- SnAuCs<sub>2</sub> (210) surface [I-42m, #121]: DFT (r2SCAN) surface energy γ 0.10 J m-2
- Rb<sub>3</sub>S<sub>2</sub>F [P6<sub>3</sub>/m, #176]: r²SCAN+rVV10 shear modulus G 9 GPa, E 23 GPa
- K<sub>8</sub>Pb<sub>2</sub>O<sub>9</sub> [P1, #1]: hybrid DFT (HSE06) calculated minimum direct energy gap 2.72 eV, calculated band gap with SOC 2.70 eV
- Ti<sub>3</sub>Mn<sub>2</sub>N<sub>5</sub> [P4/mmm, #123]: DFT (r2SCAN) E<sub>f</sub> -1.10 eV atom⁻¹